| Formula | Case | Theory | Remark | Energy of the unreacted molecule adjacent to the bond vs. the isolated molecule and guest-free glass [eV] |
|---|---|---|---|---|
| a-HfSiO₄ | reaction Si-O + CH3OH → Si-OCH3 + H-O of one molecule with one Si-O bond, at one 1.6 Å bond picked for a low transition state, with the attacked Si bonded to 4 O, and the leaving O to 1 Si and 1 Hf at an angle of 151° to the bond | r2SCAN on r2SCAN+rVV10 geometries | not checked against measurements; a learned potential made the glass; other bonds change too; the search is unsure in glasses with a metal | -0.66 |
| a-ZnSnO₃ | reaction Zn-O + H2O → Zn-OH + H-O of one molecule with one Zn-O bond, at one 2.06 Å bond picked as typical, with the attacked Zn bonded to 5 O, and the leaving O to 2 Sn and 2 Zn at angles of 104°, 109° and 110° to the bond | r2SCAN on r2SCAN+rVV10 geometries | not checked against measurements; a learned potential made the glass; other bonds change too; the search is unsure in glasses with a metal; the energy may include a settling of the glass | 1.19 |
| densified form of amorphous SiO₂ | reaction Si-O + H2 → Si-H + H-O of one molecule with one Si-O bond, at one 1.61 Å bond picked as typical, with the attacked Si bonded to 4 O, and the leaving O to 2 Si at an angle of 142° to the bond | r2SCAN on r2SCAN+rVV10 geometries | not checked against measurements; the glass is a bond-switching model | 0.15 |
| phosphosilicate glass (PSG) with P:Si = 1:8 (Si₃₂P₄O₇₄ model) | reaction Si-O + H2S → Si-SH + H-O of one molecule with one Si-O bond, at one 1.62 Å bond picked as typical, with the attacked Si bonded to 4 O, and the leaving O to 2 Si at an angle of 148° to the bond | r2SCAN+rVV10 | not checked against measurements; the glass is a bond-switching model | 0.75 |
| a-Si₄O₅N₂ | reaction Si-N + HCl → Si-Cl + H-N of one molecule with one Si-N bond, at one 1.73 Å bond picked as typical, with the attacked Si bonded to 2 O and 2 N, and the leaving N to 3 Si at angles of 107° and 129° to the bond | r2SCAN+rVV10 | not checked against measurements; a learned potential made the glass | -0.48 |
| a-Ta₃N₅ | reaction Ta-N + NH3 → Ta-NH2 + H-N of one molecule with one Ta-N bond, at one 2.06 Å bond picked as typical, with the attacked Ta bonded to 5 N, and the leaving N to 4 Ta at angles of 100°, 112° and 134° to the bond | rev-vdW-DF2 on r2SCAN+rVV10 geometries | not checked against measurements; a learned potential made the glass; other bonds change too; the search is unsure in glasses with a metal | 0.76 |
| a-Al₂SiO₅ | reaction Si-O + HCl → Si-Cl + H-O of one molecule with one Si-O bond, at one 1.57 Å bond picked for a low transition state, with the attacked Si bonded to 4 O, and the leaving O to 1 Si and 1 Al at an angle of 134° to the bond | rev-vdW-DF2 on r2SCAN+rVV10 geometries | not checked against measurements; a learned potential made the glass; other bonds change too; the search is unsure in glasses with a metal; includes a lasting rearrangement of the glass | 0.48 |
| amorphous SiBCN with 8 at.% H (Si₂₈B₂₄N₅₄C₈H₁₀ model) | reaction B-N + CH3OH → B-OCH3 + H-N of one molecule with one B-N bond, at one 1.45 Å bond picked for a low transition state, with the attacked B bonded to 3 N, and the leaving N to 1 H and 2 B at angles of 104° and 118° to the bond | PBE0-D3(BJ) on r2SCAN+rVV10 geometries | not checked against measurements; the glass is a bond-switching model; this glass's gap and easiest reactions may be those of defects | -0.78 |